Simulation summary

We ran DFT (LDA) on monoclinic ZrNbIr10 (C2/m) (remark: doubtful: it includes the strain energy of another functional's geometry) and found that its enthalpy of mixing ΔH_mix from the Cmmm end members NbIr5 and ZrIr5 is 2.241 meV per atom.